First-principles data

Se-site P (P(Se)) (site 2 of 9) in a sheet of HfSn₄SSe₉ (1/18 substitution) was studied in mBEEF (remark: doubtful), where its net spin moment of the cell equals 0.996 μB.